First-principles data

With TASK, we obtain for interstitial H in the GeO2/Ge(111) interface region (Δz = 2.9 Å into Ge from interface 1, 1 Ge bonded in the +1 state, 1 Ge in the -1 state) (remark: one site in one model; a metastable level in HSE06; its depth differs with its charge; the same calculation in HSE06 missed its lab check) a transition level above valence band of Ge (+1/-1) of 0.08 eV. With HISS, we obtain for oxygen vacancy (V_O) in the vicinity of the HfO2/Ge(001) interface (0.4 Å into the amorphous HfO2 from interface 1, the upper (001) face of Ge against HfO2, at a site bonded to 2 Ge + 1 Hf) (remark: one site in one model; a metastable level in HSE06; includes a wider rearrangement of the stack; the same calculation in HSE06 missed its lab check) a transition level above valence band of Ge (-1/-2) of 0.86 eV. With DFT-HSE06, we obtain for oxygen vacancy (V_O) in the vicinity of the Al2O3/Ge(001) interface (6.0 Å into amorphous Al2O3 from interface 2, the lower (001) face of Ge against Al2O3, site bonded to 3 Al) (remark: one site in one model; one charge is only metastable; includes a wider rearrangement of the stack; not converged with the cell's size; a lower structure may be missing; this method missed its lab check) a transition level above valence band of Ge (+2/+1) of 0.93 eV, a transition level below conduction band of Ge (+2/+1) of -0.27 eV, a transition level above valence band of amorphous Al2O3 (+2/+1) of 3.20 eV and a transition level below conduction band of amorphous Al2O3 (+2/+1) of 2.24 eV.